Calculations on VSe2 (Fmm2) with r2SCAN+rVV10 yield a hole density-of-states effective mass of 1.9 mₑ, a hole effective density of states (Nv) at 300 K of 6.6e+19 cm^-3 and an energy separation to the next valence band of the same spin of 0.38 eV.
With r2SCAN+rVV10, we obtain for HgCd2Cl6 (C2/m) a hole density-of-states effective mass of 5.8 mₑ, a hole effective density of states (Nv) at 300 K of 3.5e+20 cm^-3 and a valence-band separation E$_{v1}$ − E$_{v2}$ of 0.00 eV.
Calculations on monoclinic MgPTe$_3$ (C2/m, No. 12) with r2SCAN+rVV10 yield a hole density-of-states effective mass of 1.3 mₑ, a hole effective density of states (Nv) at 300 K of 3.7e+19 cm^-3 and a valence-band separation E$_{v1}$ − E$_{v2}$ of 0.26 eV.
Calculations on tetragonal SrCrO3 (P4/mmm) with HSE06 yield a hole density-of-states effective mass of 4.3 mₑ and a hole effective density of states (Nv) at 300 K of 2.3e+20 cm^-3.
With r2SCAN+rVV10, we obtain for SrPb2O2Cl2 (C2/m) a hole density-of-states effective mass of 5.2 mₑ, a hole effective density of states (Nv) at 300 K of 3e+20 cm^-3 and a valence-band separation E$_{v1}$ − E$_{v2}$ of 0.62 eV.
Calculations on monoclinic MnNb$_2$S$_6$ (C2/m, No. 12) with r2SCAN+rVV10 yield a hole density-of-states effective mass of 6.4 mₑ, a hole effective density of states (Nv) at 300 K of 4.1e+20 cm^-3 and an energy separation to the next valence band of the same spin of 0.01 eV.
Calculations on C6H4Ag2N4 (P21/c) with r2SCAN+rVV10 yield a hole density-of-states effective mass of 3.4 mₑ, a hole effective density of states (Nv) at 300 K of 1.5e+20 cm^-3 and a valence-band separation E$_{v1}$ − E$_{v2}$ of 0.10 eV.
With r2SCAN+rVV10, we obtain for orthorhombic C$_6$H$_5$CuOS (P2$_1$2$_1$2$_1$, No. 19) a hole density-of-states effective mass of 1.7 mₑ, a hole effective density of states (Nv) at 300 K of 5.7e+19 cm^-3 and a valence-band separation E$_{v1}$ − E$_{v2}$ of 0.00 eV.
With HSE06, we obtain for tetragonal BaNiS$_2$ (P4/nmm, No. 129) a hole density-of-states effective mass of 1.4 mₑ and a hole effective density of states (Nv) at 300 K of 4.3e+19 cm^-3.
Calculations on orthorhombic C$_{12}$H$_{12}$NaO$_{12}$Yb (C222$_1$, No. 20) with r2SCAN+rVV10 yield a hole density-of-states effective mass of 5.6 mₑ, a hole effective density of states (Nv) at 300 K of 3.3e+20 cm^-3, an energy separation to the next valence band of the same spin of 0.25 eV and a depth of the opposite-spin valence-band top below the VBM of 0.00 eV.
With r2SCAN+rVV10, we obtain for orthorhombic Pb$_{15}$TiO$_{17}$ (Pmm2, No. 25) a hole density-of-states effective mass of 2.7 mₑ, a hole effective density of states (Nv) at 300 K of 1.1e+20 cm^-3 and a valence-band separation E$_{v1}$ − E$_{v2}$ of 0.01 eV.
Calculations on MnN2Cl2 (C2/m) with r2SCAN+rVV10 yield a hole density-of-states effective mass of 9.7 mₑ, a hole effective density of states (Nv) at 300 K of 7.5e+20 cm^-3 and an energy separation to the next valence band of the same spin of 0.00 eV.
With r2SCAN+rVV10, we obtain for LiOsCl6 (C2/m) a hole density-of-states effective mass of 3.0 mₑ, a hole effective density of states (Nv) at 300 K of 1.3e+20 cm^-3 and an energy separation to the next valence band of the same spin of 0.08 eV.
With r2SCAN+rVV10, we obtain for HgTeI (C2/m) a hole density-of-states effective mass of 1.1 mₑ, a hole effective density of states (Nv) at 300 K of 3e+19 cm^-3 and a valence-band separation E$_{v1}$ − E$_{v2}$ of 0.72 eV.
With r2SCAN+rVV10, we obtain for LuBiCl6 (C2) a hole density-of-states effective mass of 7.4 mₑ, a hole effective density of states (Nv) at 300 K of 5.1e+20 cm^-3 and a valence-band separation E$_{v1}$ − E$_{v2}$ of 0.37 eV.
Calculations on monoclinic FeThBr$_6$ (C2/c, No. 15) with r2SCAN+U+rVV10 yield a hole density-of-states effective mass of 12 mₑ, a hole effective density of states (Nv) at 300 K of 9.9e+20 cm^-3 and an energy separation to the next valence band of the same spin of 0.27 eV.
Calculations on orthorhombic NiCo$_2$O$_6$ (Cmce, No. 64) with r2SCAN+U+rVV10 yield a hole density-of-states effective mass of 4.4 mₑ, a hole effective density of states (Nv) at 300 K of 2.3e+20 cm^-3 and an energy separation to the next valence band of the same spin of 0.02 eV.
Calculations on monoclinic LiAuI$_4$ (P2$_1$/c, No. 14) with r2SCAN+rVV10 yield a hole density-of-states effective mass of 3.5 mₑ, a hole effective density of states (Nv) at 300 K of 1.7e+20 cm^-3 and a valence-band separation E$_{v1}$ − E$_{v2}$ of 0.00 eV.
Calculations on monoclinic Sb$_2$OF$_8$ (C2/m, No. 12) with r2SCAN+rVV10 yield a hole density-of-states effective mass of 7.4 mₑ, a hole effective density of states (Nv) at 300 K of 5e+20 cm^-3 and a valence-band separation E$_{v1}$ − E$_{v2}$ of 0.34 eV.
Calculations on CrP5O15 (Pc) with r2SCAN+U+rVV10 yield a hole density-of-states effective mass of 7.5 mₑ, a hole effective density of states (Nv) at 300 K of 5.2e+20 cm^-3 and an energy separation to the next valence band of the same spin of 0.00 eV.
With r2SCAN+U+rVV10, we obtain for FeSn2O2Cl2 (C2/m) a hole density-of-states effective mass of 2.7 mₑ, a hole effective density of states (Nv) at 300 K of 1.1e+20 cm^-3 and an energy separation to the next valence band of the same spin of 0.09 eV.
With r2SCAN+rVV10, we obtain for triclinic C$_5$H$_8$NO$_8$PSr$_2$ (P$\bar{1}$, No. 2) a hole density-of-states effective mass of 11 mₑ, a hole effective density of states (Nv) at 300 K of 9.4e+20 cm^-3 and a valence-band separation E$_{v1}$ − E$_{v2}$ of 0.15 eV.
With r2SCAN+rVV10, we obtain for monoclinic TlYI$_4$ (C2/m, No. 12) a hole density-of-states effective mass of 0.89 mₑ, a hole effective density of states (Nv) at 300 K of 2.1e+19 cm^-3 and a valence-band separation E$_{v1}$ − E$_{v2}$ of 0.49 eV.
With r2SCAN+rVV10, we obtain for monoclinic C$_7$H$_7$ClCuN (P2$_1$/c, No. 14) a hole density-of-states effective mass of 5.8 mₑ, a hole effective density of states (Nv) at 300 K of 3.5e+20 cm^-3 and a valence-band separation E$_{v1}$ − E$_{v2}$ of 0.00 eV.
Calculations on RbSiH (P21/m) with r2SCAN+rVV10 yield a hole density-of-states effective mass of 2.2 mₑ, a hole effective density of states (Nv) at 300 K of 8.2e+19 cm^-3 and a valence-band separation E$_{v1}$ − E$_{v2}$ of 1.02 eV.
Calculations on monoclinic RuHBrCl$_6$ (C2, No. 5) with r2SCAN+rVV10 yield a hole density-of-states effective mass of 9.3 mₑ, a hole effective density of states (Nv) at 300 K of 7.1e+20 cm^-3 and an energy separation to the next valence band of the same spin of 0.44 eV.
With r2SCAN+rVV10, we obtain for Cs(NH3)2Cl (C2/c) a hole density-of-states effective mass of 12 mₑ, a hole effective density of states (Nv) at 300 K of 1.1e+21 cm^-3 and a valence-band separation E$_{v1}$ − E$_{v2}$ of 0.00 eV.
Calculations on triclinic C$_{16}$H$_{36}$Ag$_2$N$_8$O$_8$ (P$\bar{1}$, No. 2) with r2SCAN+rVV10 yield a hole density-of-states effective mass of 11 mₑ, a hole effective density of states (Nv) at 300 K of 9.3e+20 cm^-3 and a valence-band separation E$_{v1}$ − E$_{v2}$ of 0.05 eV.
With r2SCAN+U+rVV10, we obtain for monoclinic SnV$_2$Cl$_6$ (C2/m, No. 12) a hole density-of-states effective mass of 4.6 mₑ, a hole effective density of states (Nv) at 300 K of 2.5e+20 cm^-3 and an energy separation to the next valence band of the same spin of 0.27 eV.
Calculations on monoclinic MgCoCl$_4$ (P2/m, No. 10) with r2SCAN+U+rVV10 yield a hole density-of-states effective mass of 3.4 mₑ, a hole effective density of states (Nv) at 300 K of 1.6e+20 cm^-3 and an energy separation to the next valence band of the same spin of 0.10 eV.
With r2SCAN+rVV10, we obtain for NaPbBiO3 (P21/m) a hole density-of-states effective mass of 4.4 mₑ, a hole effective density of states (Nv) at 300 K of 2.3e+20 cm^-3 and a valence-band separation E$_{v1}$ − E$_{v2}$ of 0.16 eV.
Calculations on C12H9InO6 (Pmc21) with r2SCAN+rVV10 yield a hole density-of-states effective mass of 2.7 mₑ, a hole effective density of states (Nv) at 300 K of 1.1e+20 cm^-3 and a valence-band separation E$_{v1}$ − E$_{v2}$ of 0.80 eV.